First-principles data

RPBE on rescaled r²SCAN geometries predicts that a free-standing 0.81 nm diameter [010] nanowire of TiSi2 (Fddd) (with a the shortest axis and c the longest, 30 atoms per repeat, as Ti10Si20) (remark: this method missed its lab check on elements' work functions; partly reconstructed from the ideal cut) has a work function of 3.77 eV.
hybrid DFT (HSE06) predicts that substitutional Hg on the Ga site (Hg(Ga)) in wurtzite gallium mononitride (spin-polarized, total moment 1 μB at charge state 0 and 0 μB at charge state -1) (remark: such barriers missed their lab check, and real ones can be far lower) has a classical e⁻ capture barrier (CCD curve crossing, q_initial = 0) of 1.85 eV and a Marcus barrier height for hole trapping at the defect with charge -1 of 0.06 eV.
RPBE at r²SCAN's lattice gives Au on a lattice site neighboring an interstitial O atom (Au(Si)–O(i)) in diamond cubic elemental silicon (charge 0, Cs symmetry, local vibrational mode: the 2nd highest of 2, mostly of atoms other than the defect's O) a harmonic vibrational frequency (64-site supercell, single k-point) of 571 cm^-1.
binary-encounter-Bethe (BEB) theory on Hartree-Fock orbitals with an ωB97M-V threshold predicts that gaseous TiH3Cl (name: chlorotrihydridotitanium) (remark: not checked against measurements; Hartree-Fock's electronic state may differ from DFT's) has an electron-impact TICS at 100 eV of 7.68 Å², an electron-impact TICS at 200 eV of 6.01 Å², an electron-impact TICS at 500 eV of 3.50 Å² and an electron-impact TICS at 1000 eV of 2.12 Å².
BEEF-vdW on rev-vdW-DF2 geometries predicts that an ordered monolayer of the silanetriol C12H28O3Si (O-H* + R-Si(OH)3 → O-Si(OH)2R* + H2O, R = dodecyl) on β-Si3N4(0001) (6.0 OH/nm², 6.0 NH/nm²) (4 molecules/nm², 2 per cell) (remark: not checked against measurements; the silanes aren't cross-linked) has an energy of reaction per attached molecule starting from the unfunctionalised substrate and the gas (negative if downhill) of -0.87 eV.
HSE06+D3(BJ)//r²SCAN+rVV10 predicts that the clean m-HfO2(-111) surface with an adsorbed Ir_6 cluster (before reaction with the surface) (remark: the same calculation in r2SCAN+rVV10 missed its lab check; rests on an intact structure that is metastable against reacting with the surface; the program warned about an electronic state) has an energy of the heaped or upright form less the flat-lying form of -0.26 eV.
r²SCAN+rVV10 gives lone ruthenium atom on a free-standing one-layer InSe membrane with one missing Se atom in the top face (remark: this method missed its lab check) an adsorption energy at the most stable site, relative to the isolated atom (positive = bound) of 6.25 eV, an E_TS (through-sheet penetration, free atom = 0) of -2.08 eV, a lowest-energy-site energy with respect to bulk ruthenium of 0.42 eV, an energy relative to bulk Ru at the transition state for passing through of 4.60 eV, an energy at the global minimum site vs. adatom on the pristine sheet of -4.85 eV and a ΔE_TS for passing through the sheet (ref. adatom on pristine sheet) of -0.68 eV.
r²SCAN+rVV10//rev-vdW-DF2 predicts that Al(C2H5)2(EtCp) adsorbed on Al/Ir-terminated IrAl(110) (remark: the same calculation in rev-vdW-DF2 missed its lab check on binding energies) has a G_ads (harmonic), 10 Pa, 200 °C of -2.25 eV, a G_ads (harmonic), 10 Pa, 300 °C of -1.89 eV and a G_ads (harmonic), 10 Pa, 400 °C of -1.54 eV.
harmonic transition-state theory on r²SCAN+rVV10//rev-vdW-DF2 gives the reaction H2* + F* → HF* + H* on Mo(110) precovered with 10.7 F per nm² (1.12 nm² cell) (remark: the same calculation in rev-vdW-DF2 missed its lab check on clean surfaces' barriers; an adsorbed state may be short-lived; the layer has a lower arrangement that the search missed) a log10 of the reverse rate constant in s⁻¹ at 300 °C, per site at unit coverages of 8.1.
DFT-PBEsol gives a monolayer of GeS isostructural with SnS (at +4% biaxial strain, in a form with the cell's two metals shifted opposite ways, on the polar form's lattice) (remark: not checked against measurements) a total energy minus that of the polar form of 120.07 meV per 4-atom cell.
scalar-relativistic Hartree-Fock gives a pair of neutral Mn and Pt atoms in vacuum (lowest state found, head-on (180° c.m. scattering), c.m. energies) (remark: not checked against measurements) a distance of closest approach at 300 eV of 0.863 angstrom, a distance of closest approach at 1000 eV of 0.647 angstrom and a distance of closest approach at 3000 eV of 0.4676 angstrom.
vdW-DF2 gives F2/RuAl(110), clean surface (coverage 1.00 per nm², reacted: split into 2 × F (on Al and Ru), 1 F-F bond opened) (remark: the same calculation in r2SCAN+rVV10 missed its lab check) an adsorption energy with surface reaction, referenced to the gas-phase molecule (exothermic negative) of -7.50 eV.
LAK on r²SCAN geometries predicts that a Ga atom (bonded to 5 O; 3.31 Å from the defect) at interstitial H (charge +1; as a hydroxyl; nearest metals Ga at 2.4 Å, In at 2.6 Å, In at 2.7 Å, In at 2.9 Å and In at 3.0 Å) in amorphous In-Ga-Zn oxide (In:Ga:Zn = 1:2:1) (remark: such values missed their lab check; a learned potential made the glass) has a nuclear quadrupole coupling constant C_Q of ⁷¹Ga of -24.3 MHz.
rev-vdW-DF2//r²SCAN+rVV10 predicts that the reaction Sc* + Al(CH3)3(g) → [1 Al in Sc's place]* + Sc(CH3)3(g) at a top Sc atom (originally bonded to 5 O) on bare bixbyite Sc2O3(111) surface (lateral cell area of 1.67 nm²) (remark: not checked against measurements) has a reaction energy ΔE of the surface conversion of 3.02 eV.
RPBE gives a single Cu adatom on the W(110) surface whose outermost layer is one-quarter Al (remark: not checked against measurements; the added element's arrangement is assumed) a minimum activation energy for surface diffusion by hopping of 0.439 eV.
r²SCAN ΔSCF gives substitutional Sb on the Al site (Sb(Al)) in sapphire (aluminum(III) oxide) (charge +2, atom: O with 3 Al at 1.89 to 2.06 Å and 1 Sb at 1.93 Å, 1.9 Å from the defect) (remark: such values missed their lab check) a binding-energy shift of the O 1s photoemission peak from its position in the defect-free material of 1.70 eV, an initial-state contribution to the O 1s core-level shift relative to the perfect crystal of 2.14 eV and a final-state contribution to the O 1s core-level shift relative to the perfect crystal of -0.44 eV.
DFT (r2SCAN) predicts that an O atom (bonded to 1 In, 2 Ga and 1 Zn; to 1 In, 1 Ga and 1 Zn without the defect; 3.38 Å from the defect) at an O vacancy (charge 0; the missing O was bonded to 1 In, 2 Ga and 1 Zn; nearest metals Zn at 1.7 Å, Ga at 1.8 Å, Ga at 1.9 Å, In at 2.5 Å and Zn at 3.7 Å) in low-density a-InGaZnO4 (ρ = 5.24 g/cm³) (remark: such values missed their lab check; a learned potential made the glass) has a ¹⁷O quadrupolar coupling constant C_Q of -1.70 MHz and a η (EFG) of 0.36.
r²SCAN-D4//ωB97X-D3(BJ) predicts that gaseous BH (name: boron monohydride) (remark: not checked against measurements) has an electron affinity at the fixed neutral geometry of 0.51 eV.
LC-ωPBE-D3(BJ)/SMD//B3LYP-D4 predicts that the aqueous cleavage of the Si-O bond of Si(OH)3-OSi(OH)3 (a cluster model of SiO2) by acid hydrolysis with H3O⁺ (1 further explicit water, etchant at 1 mol/L, associative path) (remark: this method missed its lab check; the change with temperature is unreliable; with so few waters the separated reactants lie too high, so the etchant seems too reactive) has a log₁₀(k_TST/s⁻¹) per bond (80 °C, [etchant] = 1 M) of -1.1 and a log₁₀(k_TST/s⁻¹) per bond (160 °C, [etchant] = 1 M) of 0.0.
r²SCAN+rVV10 gives a slab model of the orthorhombic Pca21 Hf0.5Zr0.5O2 (011) surface (free-standing, 8 cation layers) (polar axis c, Hf and Zr in alternate planes, at -1.5% biaxial strain, with 1 × (OH⁻ added on the positive face and H⁺ added on the negative face) per 36 Å² cell) (remark: not checked against measurements; sensitive to the arrangement of H; the k-mesh can miss a band edge) an EA (bulk band edge, positive polar face) of 2.65 eV and an electron affinity (EA) based on the bulk conduction band edge, on the face with negative polarisation charge of 1.72 eV.
harmonic transition-state theory on r²SCAN+rVV10//rev-vdW-DF2 predicts that the reaction CHNH2* → CHNH* + H* on Si-terminated tetragonal WSi2(112) (remark: the same calculation in rev-vdW-DF2 missed its lab check on barriers; the surface itself rearranges) has a log₁₀ of the forward rate constant k_f (s⁻¹) at 200 °C of 5.4, a log₁₀ of the forward rate constant k_f (s⁻¹) at 300 °C of 6.9 and a log₁₀ of the forward rate constant k_f (s⁻¹) at 400 °C of 7.9.
PBEsol on r²SCAN+rVV10 geometries predicts that an unsupported 6-cation-layer ZrO2 (001) slab cleaved from the tetragonal P42/nmc phase (indexed with a = 3.6 Å, b = 3.6 Å, c = 5.2 Å, clean slab biaxially strained by +1.5%) (remark: not checked against measurements; it may have no barrier to the lower form; only metastable) has a γ_surf (mean of both faces, relative to the equally strained crystal) of 1.29 J/m^2, an energy relative to the unstrained bulk monoclinic (P21/c) phase of 472.1 meV per cation and a size of the vacuum-level shift from one face to the other of 0.00 eV.
DFT (r2SCAN) predicts that an O atom (bonded to 1 Ga and 2 Zn; 2.83 Å from the defect) at an O vacancy holding one H (charge +1; as H on metal; the missing O was bonded to 2 Ga and 2 Zn; nearest metals Ga at 1.8 Å, Ga at 2.3 Å, Zn at 2.3 Å, Zn at 2.5 Å and Zn at 3.2 Å) in amorphous multicomponent oxide with In, Ga and Zn cations in a mole ratio of 1:3:6 (remark: such values missed their lab check; a learned potential made the glass) has a ¹⁷O quadrupolar coupling constant C_Q of 4.89 MHz and a η (EFG) of 0.31.
a collision-limit estimate on CCSD(T)//PBE0-D3(BJ) with Lindemann falloff gives the gas-phase reaction CH3C(O)CHCCH2 → CH3CO + CH2CCH (remark: not checked against measurements) a log10(k_max / s⁻¹) at 300 °C in 100 Pa N2, with k_max an upper bound on the rate constant of -9.1.